DFT results

HSE06 predicts that B substituting for C adjacent to S substituting for C in 4H-silicon carbide (space group #186) (lowest formation energy configuration for each q) (remark: not checked against measurements) has a relaxation volume (charge +1, Fermi level at the valence band top) of 14.2 Å³, a relaxation volume (charge +1, Fermi level at the conduction band bottom) of 14.6 Å³, a slope of the formation energy with tensile biaxial strain in the (001) plane (charge +1, Fermi level at the valence band top) of -416 meV/%, a slope of the formation energy with tensile strain under uniaxial stress along [100] (charge +1, Fermi level at the valence band top, minimum over orientations) of -165 meV/% and a slope of the formation energy with tensile strain under uniaxial stress along [100] (charge +1, Fermi level at the valence band top, maximum over orientations) of -164 meV/%. r2SCAN+rVV10 predicts that a shorted capacitor of wurtzite Al0.86B0.14N (0001) between Mo(111) electrodes (8 cation planes thick, ordered alloy with zigzag chains of the rarer cation, bcc Mo strained to fit the film, abrupt single-domain model, at the interface that the polarization points toward) (remark: not checked against measurements; the film reconstructed here) has an areal density of contacts from the film's N to the electrode's Mo of 3.6 per nm², a shortest length of contacts from the film's N to the electrode's Mo of 2.34 Å, a mean length of contacts from the film's N to the electrode's Mo of 2.39 Å, an areal density of contacts from the film's B to the electrode's Mo of 1.8 per nm², a shortest length of contacts from the film's B to the electrode's Mo of 2.44 Å and a mean length of contacts from the film's B to the electrode's Mo of 2.44 Å. DD-r2SCAN predicts that Mo substituting for In adjacent to an In vacancy in bixbyite indium oxide (at In sites with 6 O neighbors (average 2.18 Å) and 6 O neighbors (average 2.19 Å), spin moment 1 μB in the +1 charge state and 0 μB in the 0 charge state) (remark: one charge is never the lowest (negative U); such values missed their lab check) has a vertical emission energy if radiative (electron capture at charge +1) of 0.68 eV and a vertical photoionization energy (electron release from charge 0) of 3.03 eV. r2SCAN+rVV10 predicts that one Au atom adsorbed on the Rh(111) slab with an applied equibiaxial tensile strain of 3% (remark: this method missed its lab check on metal adatoms; the slab's magnetism may be an artefact) has an adsorption energy from the free atom (negative if bound) of -3.505 eV. HISS predicts that Cu substituting for Ti in anatase titanium dioxide (space group #141) (N↑ − N↓ equivalent to 3 μB at q = 0 and 2 μB at q = -1) (remark: the same atoms are lower as another defect) has a mass-weighted displacement ΔQ between the charge states (0/-1) of 2.49 amu^½ Å and a largest displacement of an atom between the charge states (0/-1) of 0.21 Å. RPBE//rev-vdW-DF2 gives H–I bond cleavage (HI* → H* + I*) on the Cl-covered (4.8 atoms/nm²) Si termination of tetragonal WSi$_2$(112) (surface cell area 1.24 nm²) an energy of the transition state less that on the clean surface, both relative to the gas of 0.90 eV. LAK on r2SCAN geometries predicts that a Ga atom (bonded to 4 O; 2.76 Å from the defect) at interstitial H (charge -1; as H on metal; nearest metals Ga at 1.5 Å, Ga at 2.5 Å, Ga at 2.8 Å, Ga at 3.0 Å and Ga at 3.1 Å) in Ga-Zn-O in the amorphous phase (Ga:Zn at. ratio 2:1) (remark: such values missed their lab check; a learned potential made the glass; usually not the lowest form at this charge) has a quadrupole coupling C_Q of ⁷¹Ga of 17.6 MHz. optB88-vdW on rev-vdW-DF2 geometries predicts that an ordered monolayer of the amine C4H11N (R-NH2 → RNH2*, R = butyl) on unmodified ruthenium (10-10) (remark: not checked against measurements; a small difference, which magnifies errors) has a reaction energy per added molecule (on going from 3.49 to 4.36 per nm², negative if favourable) of -1.4 eV. RPBE//r2SCAN+rVV10 predicts that the reaction Si3H8(g) → Si3H7* + H* (dissociative adsorption) at neighbouring atoms of two dimers in one row (bare Ge and bare Ge) on clean Ge(001) 2×1 (2.56 nm² surface cell) (remark: r2SCAN+rVV10 missed its lab check on barriers) has an activation barrier (from the adsorbed state) of 0.12 eV, a transition-state energy (relative to the separated reactants) of 0.78 eV, a reverse barrier of 1.17 eV and an overall barrier (largest rise from any state to a later one) of 0.78 eV. PBEsol on HSE06 geometries gives an O vacancy (charge +2; 3.4 Å into the amorphous SiO2 from the interface; nearest its centre are O at 2.5 Å, Si at 2.6 Å and O at 3.1 Å) in a stack of m-phase HfO$_2$(001) on an amorphous SiO$_2$ layer (remark: atoms' shifts narrowly missed their lab check; one small model of the interface; atoms move off their sites) an initial-state Si 2p binding-energy shift caused by the defect (one atom 3.5 Å from the defect's centre) of 1.10 eV, an initial-state O 1s binding-energy shift caused by the defect (one atom 3.6 Å from the defect's centre, the lower in value of 2 sorts there) of 0.54 eV, an initial-state O 1s binding-energy shift caused by the defect (one atom 3.6 Å from the defect's centre, the higher in value of 2 sorts there) of 1.03 eV, an initial-state O 1s binding-energy shift caused by the defect (one atom 3.7 Å from the defect's centre, the lower in value of 2 sorts there) of 0.73 eV, an initial-state O 1s binding-energy shift caused by the defect (one atom 3.7 Å from the defect's centre, the higher in value of 2 sorts there) of 1.36 eV and an initial-state Si 2p binding-energy shift caused by the defect (one atom 3.8 Å from the defect's centre, the 3rd highest in value of 3 sorts there) of -0.08 eV. r2SCAN+rVV10 with HSE06 band edges predicts that Sb on Se's site in MgZnSe2 (space group P-4m2) (an ordered alloy) (remark: a charge may not be stable; the host's gap may be too narrow; this method missed its lab check) has a transition level above valence band (+2/+1) of 0.33 eV and a transition level below conduction band (+2/+1) of 2.61 eV. HSE06 predicts that a W interstitial in zinc-blende Si$_{0.5}$Ge$_{0.5}$ (an ordered alloy, charge +1, spin 1/2, about C3v symmetry, nucleus: Ge with 4 Si at 2.40 to 2.52 Å and 1 W at 2.79 Å, 2.79 Å from the atom with the most spin, mean of 3 alike) (remark: sensitive to the k-mesh; the isotropic part lacks core polarization) has an isotropic ⁷³Ge hyperfine coupling a of -3.33 MHz and an axial ⁷³Ge hyperfine coupling b (A∥ = a + 2b) of -4.45 MHz.